{"compound": "Mn at the symmetric Σ9 (221)[1-10] tilt GB in Cu (fcc)", "system": "Cu-site substitution, solute areal density 5.21 nm⁻²", "method": "LDA + Landauer transport", "remark": "the same calculation in r2SCAN missed its lab check on pure metals' clean boundaries; what a magnetic solute adds depends strongly on the functional; may not be converged", "spin-up channel area-specific resistance [fΩ m²]": 0.563, "spin-down specific resistance [fΩ m²]": 1.08}
{"compound": "hcp Ru (20-21)[1-210] symmetrical tilt grain boundary containing Co", "system": "Ru-site substitution, solute areal density 1.39 nm⁻²", "method": "PBEsol + Landauer transport", "remark": "the same calculation in r2SCAN missed its lab check on pure metals' clean boundaries; what a magnetic solute adds depends strongly on the functional; the functionals differ on the solute's moment; may not be converged; its magnetic state is unsure", "spin-up channel area-specific resistance [fΩ m²]": 0.975, "spin-down specific resistance [fΩ m²]": 0.975}
{"compound": "Mn at the Σ19 (116)[1-10] symmetric tilt grain boundary in bcc Mo", "system": "substituting for Mo, 3.27 solute atoms per nm²", "method": "LDA + Landauer transport", "remark": "the same calculation in r2SCAN missed its lab check on pure metals' clean boundaries; what a magnetic solute adds depends strongly on the functional; the functionals differ on the solute's moment; may not be converged; the boundary changed form in its last relaxation; its magnetic state is unsure", "spin-up channel area-specific resistance [fΩ m²]": 1.30, "spin-down specific resistance [fΩ m²]": 1.30}
{"compound": "substitutional Mn on the Al site at the Σ5(310)[001] symmetric tilt grain boundary of CsCl-type RuAl", "system": "solute concentration per unit boundary area: 3.55 nm⁻²", "method": "r²SCAN + Landauer transport", "remark": "this method missed its lab check on pure metals' clean boundaries; what a magnetic solute adds depends strongly on the functional; may not be converged", "spin-up channel area-specific resistance [fΩ m²]": 5.02, "spin-down specific resistance [fΩ m²]": 4.94}